Calculated properties

compound; case; functional; remark; result
bare Co(0001) substrate; ordered monolayer of the phosphonic acid C4H11O3P (R-PO(OH)2 → RPO3* + H2, R = butyl), 4.76 molecules per nm², 1 per cell; optB88-vdW on rev-vdW-DF2 geometries; not checked against measurements; energy change per molecule on reaction of the gas with the uncoated surface (negative if energy is released) -1.99 eV
bare Cu(100) substrate; ordered monolayer of the carboxylic acid C7H6O2 (R-COOH → RCOO* + ½ H2, R = phenyl), 5.26 molecules per nm², 2 per cell; rev-vdW-DF2; not checked against measurements; "energy change per molecule on reaction of the gas with the uncoated surface (negative if energy is released) -1.23 eV; monolayer formation energy per unit area from the uncoated surface and the gas (negative if favourable) -6.5 eV/nm²; work function of the unfunctionalized surface 4.81 eV"